Formula & Symmetry & System & Functional & Remark & Theoretical minimum direct energy gap [eV] & experiment \\
\hline
ZnCdO2 & Pmn21 & - & PBEsol & doubtful: the gap is so narrow that the bands may be crossed or inverted & 0.052 & - \\
2H-SiC & P63mc & (11-20) surface plane, hydrogen-terminated film, 9.2 Å thick & HSE06@PBE & - & 3.817 & bulk SiC (3C, F-43m): smallest direct gap = 6.0 eV (298 K) \\
wurtzite ZnSe & P63mc & (11-20) surface, 4.0 Å film & LDA & - & 3.129 & bulk ZnSe (wurtzite, P63mc): band gap = 2.83 eV (300 K) \\
Zr2Hf3S10 & C2/m & nanosheet, 1 layer thick & HSE06@PBE & - & 2.249 & - \\
Hg2ZnTe3 & Imm2 & (010) surface, 20.6 Å film & PBEsol+D3 & - & 0.615 & - \\
CaBaF4 & R-3m & - & PBE0@PBE & - & 9.610 & - \\
Ge3SSeTe & P3m1 & (11-20) surface plane, slab thickness = 4.0 Å & PBEsol & - & 0.945 & - \\
BeTe & F-43m & (110) surface plane, slab thickness = 17.8 Å & HSE06@PBE & - & 2.756 & bulk BeTe (F-43m): smallest direct gap = 4.1 eV (298 K) \\